{"formula": "atomic chlorine on the bare Co(0001) surface", "case": "coverage of 1.19 nm⁻²", "xc": "r2SCAN+rVV10", "net Bader charge on the adsorbate [e]": -0.56, "work function change on adsorption [eV]": -0.04, "magnitude of the adsorbate's Hirshfeld spin moment [μB]": 0.09}
{"formula": "PF3* → PF2* + F* on Mo(110)", "xc": "RPBE//rev-vdW-DF2", "activation barrier from the adsorbed reactant [eV]": 0.32, "energy of the transition state relative to the gas-phase reactant [eV]": -0.60}